DFT results

Calculations on the gas-phase ion-pair formation e⁻ + MoO2(NH2)2 → MoO(NH2)2⁺ + O⁻ + e⁻ with r²SCAN-D4//ωB97X-D3(BJ) (remark: not checked against measurements) yield a thermochemical threshold energy at 0 K of 12.34 eV. With harmonic transition-state theory on optB88-vdW//rev-vdW-DF2, we obtain for breakdown of CCHC already adsorbed on ruthenium (10-15) into CHC* and adsorbed C (remark: the same calculation in rev-vdW-DF2 missed its lab check on barriers) a log10 of the forward rate constant in s⁻¹ (200 °C) of 3.6, a log10 of the forward rate constant in s⁻¹ (300 °C) of 5.4, a log10 of the forward rate constant in s⁻¹ (400 °C) of 6.6 and a log10 of the backward rate constant in s⁻¹ (300 °C, per site at unit coverages) of -1.3. With r²SCAN, we obtain for an O atom (bonded to 3 Ga and 1 Zn; to 2 Ga and 2 Zn without the defect; 2.46 Å from the defect) at interstitial H (charge -1; as H on metal; nearest metals Ga at 1.6 Å, Ga at 2.4 Å, Ga at 2.9 Å, Ga at 3.0 Å and Zn at 3.1 Å) in non-crystalline Ga-Zn oxide of metal composition Ga:Zn = 5:1 (remark: not checked against measurements; a learned potential made the glass; usually not the lowest form at this charge; without the cell's charged background, about 0.2 eV higher per unit of positive charge; with the core hole its sign may differ) an initial-state O 1s binding-energy shift (relative to its element's mean in the defect-free film) of -0.23 eV and an initial-state O 1s binding-energy shift (relative to the same atom without the defect) of -0.53 eV. Calculations on the gas-phase dissociation InEtCl2⁺ → InCl2 + C2H5⁺ with ωB97M-V//ωB97X-D3(BJ) (remark: not checked against measurements) yield a dissociation energy at 0 K of 1.19 eV.